With r²SCAN, we obtain for Hf on the Ti site (Hf_Ti) in Ti2NbAl9 (I4/mmm) (1/8 substitution) a density of states within about 0.4 eV of the Fermi energy of 0.322 states/eV per atom.
Calculations on Pd on the Pt site (Pd_Pt) (8-fold site) in Pt2Te (C2/m) (1/24 substitution) with r2SCAN+rVV10+SOC yield a density of states within about 0.4 eV of the Fermi energy of 0.447 states/eV per atom.
With GGA-PBEsol, we obtain for Ga substituting for In in Au6In (P4/mmm) (1 in 4) (remark: doubtful) a density of states within about 0.4 eV of the Fermi energy of 0.314 states/eV per atom.
With r2SCAN+SOC, we obtain for a neutral vacant Ba site (Va_Ba) in Ba2SrAg6 (P-31m) (simulation box of 27 atoms) a density of states within about 0.4 eV of the Fermi energy of 0.353 states/eV per atom.
With MGGAC, we obtain for Fe on the Co site (Fe_Co) in ScRu2CoGa4 (R-3m) (1/4 substitution) a density of states within about 0.4 eV of the Fermi energy of 0.446 states/eV per atom.
With HSE, we obtain for a neutral Pd vacancy (site 3 of 5) in NbPd14Ag (P4/mmm) (32-atom cell) a density of states within about 0.4 eV of the Fermi energy of 0.716 states/eV per atom.
With rSCAN, we obtain for Mg14YSn (Amm2) a density of states within about 0.4 eV of the Fermi energy of 0.421 states/eV per atom.
Calculations on a neutral Mo vacancy (site 3 of 3) in WMo3C4 (Pmn21) (32-atom cell) with r²SCAN yield a density of states within about 0.4 eV of the Fermi energy of 0.245 states/eV per atom.
Calculations on C on the O site (C_O) in Ba2YSnO6 (Fm-3m) (doped with 16.7% carbon) with HSE yield a density of states within about 0.4 eV of the Fermi energy of 0.282 states/eV per atom.
Calculations on Ni2Au3CuSn6 (P-31m) with r²SCAN yield a density of states within about 0.4 eV of the Fermi energy of 0.379 states/eV per atom.
Calculations on Y substituting for Zr in Zr4RhGe (I422) (1 in 16) with HSEsol yield a density of states within about 0.4 eV of the Fermi energy of 0.737 states/eV per atom.
With optB88-vdW, we obtain for Mg6ZnGa (Fmmm) a density of states within about 0.4 eV of the Fermi energy of 0.386 states/eV per atom.
Calculations on Zr on the Hf site (Zr_Hf) (3-fold site) in Hf8C4N (R-3m) (1/16 substitution) with r2SCAN+SOC yield a density of states within about 0.4 eV of the Fermi energy of 0.346 states/eV per atom.
With AM05, we obtain for a neutral N interstitial (N_i) in TaNb2WP4 (Pmm2) (simulation box of 32 atoms) (remark: doubtful: the average over energy may be far from the value at the Fermi level itself, and can even change the other way) a density of states within about 0.4 eV of the Fermi energy of 0.342 states/eV per atom.
With GGA-PBEsol, we obtain for Zr2CoAl8 (P4/mmm) a density of states within about 0.4 eV of the Fermi energy of 0.366 states/eV per atom.
Calculations on Sc2FePt (Fm-3m) with DFT-LDA yield a density of states within about 0.4 eV of the Fermi energy of 0.525 states/eV per atom.
With HSE, we obtain for a neutral vacant vanadium site (Va_V) (next to 6 Cr, 2 Ru and 6 V) in V4Cr3Ru (Pmmm) (simulation box of 32 atoms) a density of states within about 0.4 eV of the Fermi energy of 0.549 states/eV per atom.
With r²SCAN, we obtain for Zn on the Hg site (Zn_Hg) in BaHg2 (Imma) (1/16 substitution) a density of states within about 0.4 eV of the Fermi energy of 0.714 states/eV per atom.
With BEEF-vdW, we obtain for Y2NiGa (P4/mmm) a density of states within about 0.4 eV of the Fermi energy of 0.660 states/eV per atom.
Calculations on ScNi4As2 (P42/mnm) with OFR2 yield a density of states within about 0.4 eV of the Fermi energy of 0.739 states/eV per atom.
With MS-PBEl, we obtain for NbAu2 (P6/mmm) a density of states within about 0.4 eV of the Fermi energy of 0.349 states/eV per atom.
Calculations on Sc substituting for Nb in A15 Nb3Ge (Pm-3n) (16.7% Sc) with SCAN yield a density of states within about 0.4 eV of the Fermi energy of 1.088 states/eV per atom.
With r²SCAN, we obtain for Co3IrAl4 (Pmmm) a density of states within about 0.4 eV of the Fermi energy of 0.407 states/eV per atom, a polycrystalline shear modulus in the Voigt-Reuss-Hill approximation of 134.1 GPa, an isotropic Young's modulus in the Voigt–Reuss–Hill (VRH) scheme of 331.8 GPa, a ν_H of 0.237, a v_L (polycrystal) of 6.838 km s⁻¹ and a polycrystalline transverse sound velocity of 4.013 km s⁻¹.
With GAM, we obtain for Fe2CrMn (Immm) (remark: doubtful) a density of states within about 0.4 eV of the Fermi energy of 1.026 states/eV per atom, a DOS spin polarization near E_F of 13.83 % and a maximum atom-resolved spin moment of 2.674 μB.